| crystal | symmetry | method | electrons per atom (filled shells, C 2p) | band centre from the valence band top (filled shells, C 2p) [eV] | electrons per atom (filled shells, H 1s) | band centre from the valence band top (filled shells, H 1s) [eV] | electrons per atom (filled shells, B 2p) | band centre from the valence band top (filled shells, B 2p) [eV] |
|---|---|---|---|---|---|---|---|---|
| C4H16B5NO11 | #1 | r2SCAN+rVV10 | 3.0 | -3.83 | 0.6 | -5.29 | 1.1 | -5.01 |